[r²SCAN] gallium mononitride (GaN), (Li_Ga + H_i) complex, charge -1, atom: Ga with 4 N at 1.91 to 1.97 Å and 1 Li at 2.66 Å, 2.7 Å from the defect: Bader charge of Ga (ground state) = 1.59 e, change in the Bader charge of Ga (from the perfect crystal) = -0.02 e
[HSE06] Si2N2O in Cmc21, F on O's site next to P on Si's site, charge +1, spin 1/2, about C1 symmetry, nucleus: N with 1 P at 1.64 Å and 2 Si at 1.76 to 1.78 Å, 1.64 Å from the atom with the most spin: net p spin on the atom (in its PAW sphere) = 0.092 electrons
[r2SCAN molecular dynamics] initially bare Mo(110), then modified (added Br: 10.7 per nm²), recoil ejection of Br from the surface, kick along the outward normal to the Br atom, which has 1 Br-Mo bond to the surface and is outermost, 0.84 nm² cell at 0 K, one trajectory after a recoil of 2.502 eV (remark: the fragment may still share charge with the slab where its flight was stopped): force pulling the Br back (at 23.08 fs) = 0.74 eV/Å, force pulling the Br back (at 43.15 fs) = 0.81 eV/Å, force pulling the Br back (at 69.83 fs) = 0.72 eV/Å, force pulling the Br back (at 100.22 fs) = 0.54 eV/Å, force pulling the Br back (at 128.87 fs) = 0.47 eV/Å, force pulling the Br back (at 164.87 fs) = 0.30 eV/Å
[r2SCAN+rVV10//rev-vdW-DF2] H2* on Al/Ir-terminated IrAl(110) precovered with 2.9 N(CH3)2/nm², A = 1.02 nm² (remark: the same calculation in rev-vdW-DF2 missed its lab check on clean surfaces): adsorption energy (negative if bound) = -0.07 eV
[ωB97X-D3(BJ)] the transition state of the gas-phase silylation ZrF4 + SiH2Cl2 → Zr(SiHCl2)F3 + HF, singlet path: Zr-F distance (breaking bond) = 2.27 Å, Zr-F Mayer bond order (breaking bond) = 0.33, H-Si distance (breaking bond) = 1.99 Å, H-Si Mayer bond order (breaking bond) = 0.29, Zr-Si distance (forming bond) = 2.88 Å, Zr-Si Mayer bond order (forming bond) = 0.42
[r2SCAN ΔSCF on r2SCAN+rVV10 geometries] Si(100)-(2×1), with one F on each dimer atom, Al atom (bonded to 3 Cl, and to F of the surface) of intact adsorbed AlCl3, coverage 0.85 per nm² (remark: its lab check passed, but had no case like this; its calibration, in a metal, may not carry over; at best metastable, as a reacted form is lower): core-level Al 2p3/2 binding energy (from the vacuum level of the adsorbate-free surface, calibrated to one measured line) = 81.40 eV
[HSE06] m-zirconium(IV) oxide, (Ge_Zr + Nb_Zr) complex, charge 0, spin 1/2, about C1 symmetry, nucleus: O with 3 Zr at 2.09 to 2.17 Å, 2.54 Å from the atom with the most spin (remark: this charge is never the stable one): isotropic ¹⁷O hyperfine coupling a = -37.1 MHz, axial ¹⁷O hyperfine coupling b (A∥ = a + 2b) = -5.46 MHz, quadrupole coupling eQVzz/h of ¹⁷O = -1.17 MHz, field-gradient asymmetry η = 0.10, net spin on the atom (in its Voronoi cell) = 0.046 electrons, net s spin on the atom (in its PAW sphere) = 0.004 electrons
[LAK on r2SCAN geometries] Si-doped BAs (F-43m, 3.12% of As sites substituted, 1.1×10²¹ cm⁻³), neutral dopants on a regular lattice, r2SCAN cell of the dopant-free crystal, SOC off (remark: not checked against measurements): Fermi level below the valence band edge (undoped host with as many holes in rigid bands) = 0.386 eV, density of states at the Fermi level (undoped host with as many holes in rigid bands) = 4.8e+21 per eV per cm³
[rev-vdW-DF2//r2SCAN+rVV10] fluorinated α-Al2O3(0001) with 10.2 F/nm², reaction Al(CH3COO)2* + F* → Al vacancy + AlF(CH3COO)2(g) at a top Al atom (originally bonded to 3 F and 3 O), rebuilt surface, 1.37 nm² simulation cell (remark: not checked against measurements; the surface has many rebuilt forms, and lower ones may exist): desorption energy of the etch product = 5.49 eV
[r²SCAN] 2H-MoS2 in P63/mmc, C on S's site next to Re on Mo's site, 2H polytype, at the measured lattice, charge 0, Cs symmetry, local vibrational mode: the 2nd highest of 3: share of the mode's kinetic energy (on the defect's C) = 0.94, share of the mode's kinetic energy (on a Mo 2.05 Å from the defect's C) = 0.03, angle of the motion from the c axis (for the defect's C) = 82 degrees
[HSE06] Si dangling bond (backed by two Si and one O) with Al in place of the Si near the interface of HfO2/SiO2 on Si(001), depth 0.5 Å in the Si, lower (001) face against SiO2, interface 4 (remark: one site in one model): net spin moment (charge state 0) = 0.00 μB, length of the Al atom's shortest bond, to O (charge state 0) = 1.689 Å, intrinsic atomic orbital (IAO) charge of the Al atom (charge state 0) = 0.74 e
[harmonic transition-state theory on optB88-vdW//rev-vdW-DF2] elementary step CHCNH* + * → CCNH* + H* on Pt(111) (remark: the same calculation in rev-vdW-DF2 missed its lab check on barriers): log10 of the forward rate constant in s⁻¹ (200 °C) = 4.3, log10 of the forward rate constant in s⁻¹ (300 °C) = 5.9, log10 of the forward rate constant in s⁻¹ (400 °C) = 7.0, log10 of the backward rate constant in s⁻¹ (300 °C, per site at unit coverages) = 6.5